Simulation summary

1. MoSi2-type CuHf2: r2SCAN formation energy from the elements -0.2 eV atom⁻¹
2. Pt2SrGeSi [I4mm]: r2SCAN magnetic moment per atom 0.0 Bohr magnetons per atom